1. amorphous InGaZnO4 (a-InGaZnO4), O atom (bonded to 1 In and 2 Ga; to 1 In, 1 Ga and 1 Zn without the defect; 3.94 Å from the defect) at interstitial H (charge -1; as a hydroxyl; nearest metals Ga at 2.4 Å, Zn at 2.7 Å, In at 2.7 Å, Ga at 2.9 Å and Ga at 3.0 Å): r2SCAN (remark: not checked against measurements; a learned potential made the glass; metals trap two of the electrons, and in HSE06 such forms are almost never as stable as charge +1; includes a lasting rearrangement of the glass; without the cell's charged background, about 0.2 eV higher per unit of positive charge; with the core hole its sign may differ) ΔE_B(O 1s, initial state) with respect to the pristine-film O average 0.26 eV, change in the atom's initial-state O 1s binding energy on introducing the defect 0.44 eV
2. amorphous multicomponent oxide with In, Ga and Zn cations in a mole ratio of 5:1:3, O atom (bonded to 2 In and 2 Zn; 2.79 Å from the defect) at an O vacancy holding one H (charge +1; as H on metal; the missing O was bonded to 3 In and 1 Zn; nearest metals In at 1.9 Å, In at 2.5 Å, In at 2.5 Å, Zn at 2.6 Å and In at 3.3 Å): r2SCAN (remark: not checked against measurements; a learned potential made the glass; includes a lasting rearrangement of the glass; without the cell's charged background, about 0.2 eV higher per unit of positive charge; with the core hole its sign may differ) ΔE_B(O 1s, initial state) with respect to the pristine-film O average 0.33 eV, change in the atom's initial-state O 1s binding energy on introducing the defect 0.11 eV
3. amorphous multicomponent oxide with In, Ga and Zn cations in a mole ratio of 1:2:1, O atom (bonded to 2 In and 1 Ga; 3.29 Å from the defect) at interstitial H (charge -1; as H on metal; nearest metals Zn at 1.6 Å, Ga at 1.8 Å, In at 3.1 Å, Ga at 3.2 Å and Ga at 3.2 Å): r2SCAN (remark: not checked against measurements; a learned potential made the glass; usually not the lowest form at this charge; without the cell's charged background, about 0.2 eV higher per unit of positive charge; with the core hole its sign may differ) ΔE_B(O 1s, initial state) with respect to the pristine-film O average -0.20 eV, change in the atom's initial-state O 1s binding energy on introducing the defect 0.13 eV
4. amorphous indium zinc oxide with an atomic In:Zn ratio of 1:3, O atom (bonded to 2 In and 2 Zn; 3.05 Å from the defect) (the higher in shift of 2 such) at an O vacancy holding one H (charge +1; as H on metal; the missing O was bonded to 1 In and 3 Zn; nearest metals Zn at 2.0 Å, Zn at 2.0 Å, In at 2.4 Å, Zn at 2.4 Å and Zn at 3.2 Å): r2SCAN (remark: not checked against measurements; a learned potential made the glass; without the cell's charged background, about 0.2 eV higher per unit of positive charge; with the core hole its sign may differ) ΔE_B(O 1s, initial state) with respect to the pristine-film O average -0.05 eV, change in the atom's initial-state O 1s binding energy on introducing the defect -0.04 eV